First-principles data

[HSE06 on r2SCAN geometries] amorphous InGaZnO4, O atom (bonded to 2 In and 1 Ga at 1.88 to 2.22 Å), defect-free, quenched sample 1 (remark: such values missed their lab check; a learned potential made the glass): ¹⁷O quadrupole coupling constant (C_Q) = 4.43 MHz